At the GGA-PBEsol level, the neutral V_In defect (site 4 of 5) in AlIn5As6 (Pm, No. 6) (24-atom cell, from the pure elements) (remark: doubtful) shows an E_f of 3.19 eV.